{"compound": "Ag2ZnCl4", "space_group": "Fd-3m", "method": "PBEsol, at 300 K with vibrations", "V(300 K) from PBEsol including phonons [Å^3/atom]": 22.36}